Calculated properties

D019 Fe3Sn (space group P6_3/mmc), chromium at the iron position, 1 in every 18 substituted; DFT-HSE06; electronic DOS in a window of about ±0.4 eV centered on the Fermi energy: 0.319 states/eV per atom; spin polarisation of the electronic states near the Fermi level: -21.49 %; net μ_spin per cell: 54.42 Bohr magnetons; largest on-site spin moment: 3.685 Bohr magnetons
AuSeO4 (space group I-4); DFT-r2SCAN (remark: doubtful: the average over energy may be far from the value at the Fermi level itself, and can even change the other way); electronic DOS in a window of about ±0.4 eV centered on the Fermi energy: 0.464 states/eV per atom
La2In (space group Pnma); TM; electronic DOS in a window of about ±0.4 eV centered on the Fermi energy: 1.148 states/eV per atom
W2P3 (space group C2/m), neutral oxygen interstitial, 30 atoms per supercell; TASK; electronic DOS in a window of about ±0.4 eV centered on the Fermi energy: 0.319 states/eV per atom